Computed values

Task: estimate the optB88-vdW//r2SCAN+rVV10 result for the reaction O-H* + Hf(NMe2)4 → O-Hf(NMe2)3* + HNMe2 (Hf(NMe2)4 = tetrakis(dimethylamido)hafnium) at a full inhibitor layer of octylphosphonic acid (bound by OctPO3H2 + OH* → PC8H18O3* + H2O; 4.1 per nm²), less one molecule per cell, on a-SiO2 with a surface OH coverage of 4.1 per nm² (A = 1.45 nm² per cell) (remark: not checked against measurements; one patch of a glass that a learned potential made; the reference layer relaxed to a lower form; the slab has a lower form).
Answer: reaction energy before product desorption, relative to the separated reactants -0.89 eV

Q: What does transition-state theory on optB88-vdW//r2SCAN+rVV10 give for the reaction O-H* + GaMe3 → O-GaMe2* + CH4 (GaMe3 = trimethylgallium) at a full inhibitor layer of butanethiol (bound by BuSH + OH* → C4H9S* + H2O; 3.3 per nm²) on a-HfO2 with a surface OH coverage of 6.7 per nm² (1.19 nm² supercell, gas pressure 10 Pa) (remark: not checked against measurements; one patch of a glass that a learned potential made; with estimated vibrations)?
A: The log10 of the net turnover frequency in s⁻¹ at 150 °C, neglecting competing reactions is -5.2, the log10 of the net turnover frequency in s⁻¹ at 250 °C, neglecting competing reactions is -4.7 and the log10 of the net turnover frequency in s⁻¹ at 350 °C, neglecting competing reactions is -4.4.